Computed values

With r2SCAN, we obtain for Ba2Cu2AlF12 (P-1, no. 2) a mean Bader basin volume (Ba) of 23.2 Å³, a mean Bader basin volume (Cu) of 7.6 Å³, a mean Bader basin volume (Al) of 3.0 Å³ and a mean Bader basin volume (F) of 12.9 Å³.